Simulation summary

Compound	Space group	System	Theory	Result
RhPt2Zn3	P4/mmm	-	LDA	near-Fermi-level density of states (DOS, window half-width ≈ 0.2 eV) 0.227 states/eV per atom
Ca4Ag2InGa	R-3m	(11-20) surface, 13.0 Å film	HSE06	near-Fermi-level density of states (DOS, window half-width ≈ 0.2 eV) 0.497 states/eV per atom
BaRh$_{2}$In$_{5}$	No. 71	(010) face, film thickness 11.7 Å	r2SCAN	near-Fermi-level density of states (DOS, window half-width ≈ 0.2 eV) 0.572 states/eV per atom
RhB	P63/mmc	(10-10) surface, 8.7 Å film	r2SCAN	near-Fermi-level density of states (DOS, window half-width ≈ 0.2 eV) 0.215 states/eV per atom
ruthenium monohydride (RuH)	No. 225	(110) face, film thickness 9.8 Å	r2SCAN	near-Fermi-level density of states (DOS, window half-width ≈ 0.2 eV) 0.752 states/eV per atom
Nb$_{2}$CN	No. 36	-	r2SCAN+SOC	near-Fermi-level density of states (DOS, window half-width ≈ 0.2 eV) 0.499 states/eV per atom
Nb$_{2}$Rh	No. 140	-	HISS	near-Fermi-level density of states (DOS, window half-width ≈ 0.2 eV) 0.635 states/eV per atom
LaCr2P2	I4/mmm	(101) surface, 10.7 Å film	HSE03	near-Fermi-level density of states (DOS, window half-width ≈ 0.2 eV) 0.383 states/eV per atom; spin polarisation in the vicinity of the Fermi level -26.45 %; maximum local spin moment 3.408 μB
USbS	No. 129	-	HSE06	near-Fermi-level density of states (DOS, window half-width ≈ 0.2 eV) 0.262 states/eV per atom; spin polarisation in the vicinity of the Fermi level 69.68 %; maximum local spin moment 2.468 μB
Sc5S2	C2/c	(001) surface, 15.5 Å film	r2SCAN+D3(BJ)-ATM	near-Fermi-level density of states (DOS, window half-width ≈ 0.2 eV) 1.032 states/eV per atom
Ba$_{3}$Ga$_{4}$Si$_{2}$	No. 12	-	r2SCAN	near-Fermi-level density of states (DOS, window half-width ≈ 0.2 eV) 0.417 states/eV per atom
Ag2CuInSe4	I-42m	(100) surface, 7.1 Å film	PBEsol	near-Fermi-level density of states (DOS, window half-width ≈ 0.2 eV) 0.389 states/eV per atom